Compound	Space group	System	Method	Result
TiV<sub>4</sub>W<sub>8</sub>Hg<sub>2</sub>	P2<sub>1</sub>/m, no. 11	-	r2SCAN, for its lowest face	surface energy γ 0.36 J/m2; electron work function 4.25 eV
AlSi3As4	P4332	-	HSE06	V/N 23.5 Å³ per atom
LaPt<sub>6</sub>	R-3m, no. 166	-	r2SCAN+rVV10	V/N 18.4 Å³ per atom
Gd<sub>5</sub>Rh<sub>11</sub>(111)	F-43m, no. 216	-	r2SCAN	specific surface energy 1.84 J/m2
Hf<sub>2</sub>Pt<sub>2</sub>N(0001)	P-3m1, no. 164	slab: large	r2SCAN	F adsorption energy (r2SCAN) -0.07 eV
AgIr(SO<sub>4</sub>)<sub>2</sub>	C2/m, no. 12	-	r2SCAN	E<sub>f</sub> -1.08 eV atom⁻¹
LiCuO2	Pnma	-	PBE0	calculated smallest valence-to-conduction band separation at the same k-point 3.71 eV; ρ<sub>calc</sub> 3.42 g/cc
MgP<sub>2</sub>	Pna2<sub>1</sub>, no. 33	-	the study of doping limits (r2SCAN, against HSE06's band edges)	p-type pinning energy relative to the VBM -0.07 eV; n-type Fermi-level limit below E<sub>C</sub> -0.28 eV; max(n-type doping limit below CBM, p-type doping limit above VBM) -0.07 eV